Calculated properties

ordered Ga0.5Al0.5As (space group P2/m); PBEsol; formation energy: -0.17 eV per atom